{"formula": "Al3In3S7", "sg": "Pm", "xc": "PBEsol", "remark": "doubtful: the cell and its end members may not have kept one structure", "alloy formation enthalpy from the P21/m parent compounds In6S7 and Al6S7 [meV/atom]": -13.04}